Calculated properties

Formula & Space group & System & Functional & Remark & Result \\
\hline
GaEr(001) slab & Cmcm, #63 & GaEr termination above GaEr & r2SCAN meta-GGA & - & work function 3.45 eV \\
HfAs$_2$O$_7$ (hafnium pyroarsenate) & P2$_1$/c, #14 & aluminum on the hafnium site & r²SCAN with HSE06 band edges & further charges may be stable & emission width at 300 K (electron capture at charge 0) 0.86 eV \\
MgO (magnesium oxide) & - & phosphorus diffusing interstitially, +3 charge state & HSE06 hybrid DFT & - & migration barrier (in all three dimensions) 1.85 eV \\
Pd$_5$Ca(10$\bar{1}$1) slab & P6/mmm, #191 & CaPd$_2$ termination above Pd & r2SCAN meta-GGA & - & work function 4.11 eV \\